{"formula": "BaVO2(AsO4)", "sg": "P21/c, monoclinic", "xc": "r2SCAN", "main component Vzz of the EFG tensor at Ba [×10²¹ V/m²]": -6.06, "η of the EFG at Ba": 0.80, "magnitude of the Ba quadrupole coupling constant [MHz]": 34.6, "highest ν_NQR(Ba) [MHz]": 19.1, "main component Vzz of the EFG tensor at V [×10²¹ V/m²]": -6.59, "η of the EFG at V": 0.25}